[DFT (r2SCAN)] tetragonal Fe13Co3 [P4/mmm, no. 123], (0 0 1) surface plane: surface formation energy = 2.64 J m-2
[DFT (r2SCAN)] B3 CaS, (3 3 1) surface plane (remark: may be polar): surface formation energy = 0.81 J m-2
[r2SCAN+rVV10] NaOCN [R3m], (11-26) surface: surface formation energy = 0.46 J m-2
[r2SCAN+rVV10] tetragonal Ta5Mo [P4/mmm, no. 123], (1 1 1) surface plane: surface formation energy = 3.17 J m-2
[DFT (r2SCAN)] triclinic Mg7In8ReF40 [P-1, no. 2], (0 1 -1) surface plane: surface formation energy = 0.44 J m-2
[DFT (r2SCAN)] orthorhombic Ba5Nb2O10 [Cmc21, no. 36], (0 0 1) surface plane: surface formation energy = 0.58 J m-2
[DFT (r2SCAN)] orthorhombic Mn3FeGe2 [Amm2, no. 38], (0 1 3) surface plane: surface formation energy = 1.16 J m-2
[DFT (r2SCAN)] orthorhombic LaRh5P2 [Immm, no. 71], (1 1 0) surface plane: surface formation energy = 1.69 J m-2
[DFT (r2SCAN)] triclinic BiIn28Ga3O48 [P-1, no. 2], (1 -1 1) surface plane: surface formation energy = 1.00 J m-2
[r2SCAN+rVV10] hexagonal La3AgSnSe7 [P63, no. 173], (10-12) surface plane: surface formation energy = 0.72 J m-2
[DFT (r2SCAN)] rhombohedral CePa2O7 [R-3m, no. 166], (0001) surface plane: surface formation energy = 0.99 J m-2
[DFT (r2SCAN)] orthorhombic Sc2ZrN [Immm, no. 71], (0 1 0) surface plane: surface formation energy = 1.40 J m-2